Simulation summary

PBEsol predicts that Si: silicon with 1 C and 1 P added, and 3 Si removed, in charge state +1, structure 37b754 has a net change in energy since the start of -0.43 eV.